Calculated properties

compound	case	theory	remark	isotropic hyperfine coupling constant of ¹⁷⁷Hf [MHz]	axial part (A∥ − A$_{iso}$)/2 of the ¹⁷⁷Hf hyperfine tensor [MHz]
m-hafnium(IV) oxide	S-C pair (S$_{O}$–C$_{O}$), charge -1, spin 1/2, on the O site with 4 Hf at a mean 2.20 Å and the O site with 3 Hf at a mean 2.08 Å, about C1 symmetry, nucleus: Hf with 6 O at 2.09 to 2.21 Å and 1 S at 2.42 Å, 4.55 Å from the atom with the most spin	DFT-HSE06	this charge is never the stable one; the isotropic part lacks core polarization	71.9	5.39